amorphous In-Ga oxide (In:Ga = 1:2), O atom (bonded to 1 In and 2 Ga; 3.46 Å from the defect) at interstitial H (charge +1; as a hydroxyl; nearest metals Ga at 2.4 Å, Ga at 2.5 Å, In at 2.6 Å, In at 2.9 Å and In at 3.1 Å) by r²SCAN (remark: such values missed their lab check; a learned potential made the glass) -> quadrupole coupling C_Q of ¹⁷O 5.38 MHz, field-gradient asymmetry η 0.20